DFT results

Q: What does DFT (LDA) give for a neutral Se-on-Sb antisite in SbSeCl (space group P21/m) (24-atom cell) (remark: doubtful: the moment doesn't fit the electron count, so bands are partly filled on this k-mesh)?
A: The net spin moment of the cell is 0.667 μB and the largest spin moment on one atom is 0.254 μB.

Q: What does DFT-PBEsol give for neutral interstitial C (C_i) in monoclinic Ti3W5 (space group C2/m) (24 atoms/cell)?
A: The density of states within about 0.4 eV of the Fermi level is 0.831 states/eV per atom.

Q: What does DFT-HSE06 give for a sheet of TeAsCl (remark: doubtful)?
A: The ionization potential is 7.5 eV.

Q: What does SG4 give for a slab cut parallel to the (10-10) plane of Y3RhGa3Sn2 (slab thickness of about 12 Å, indexed in the ordered cell, Sn atoms nearest the surface replaced with Si)?
A: The work function is 3.1 eV.

Task: estimate the DFT-HSE06 result for a Sb substitutional on Zn (SbZn) (site 3 of 7) in triclinic MgZn7S7Te (space group P1) (on 1 of 14 sublattice sites).
Answer: computed widest gap near the Fermi level 1.359 eV and computed gap between filled and empty levels 0.000 eV

Task: estimate the SCAN result for cubic TiV3 (space group Fm-3m).
Answer: density of states within about 0.4 eV of the Fermi level 1.737 states/eV per atom

Q: What does N12 give for a Bi substitutional on Se (BiSe) (next to 3 Ga) in a sheet of GaAlSe2 (25% Bi-doped)?
A: The computed gap between filled and empty levels is 0.000 eV.

Task: estimate the DFT-r2SCAN result for a (101)-oriented surface of tetragonal Y5CuGa4 (space group P4/mmm) (t_film = 6.8 Å).
Answer: computed band gap 0.0 eV

Q: What does DFT-PBEsol give for a neutral Sn-site vacancy (VSn) (5-fold site) in tetragonal Sr2Rh4Sn3Bi (space group P-4m2) (30 atoms per supercell, pure elements as reference)?
A: The defect formation energy is 3.3 eV.

Q: What does vdW-DF-cx give for Sn substituting for In (next to 4 As) in In4AlN2As3 (space group Cm) (1 in 12)?
A: The density of states within about 0.4 eV of the Fermi level is 0.116 states/eV per atom.

Task: estimate the DFT-r2SCAN result for the (0001) surface of MgNi6Ga8 (space group R-3) (9.6 Å film).
Answer: work function 4.6 eV

Task: estimate the DFT-HSE06 result for orthorhombic Mg4BeZnS4Se2 (space group Amm2) (remark: doubtful: it includes the strain energy of another functional's geometry).
Answer: energy of formation -1.1 eV per atom